Simulation summary

K3Mo(PO4)2 (P-3m1)
functional: HSE06 hybrid DFT
sizes of the largest moments within atomic spheres (Mo): 1.76 μB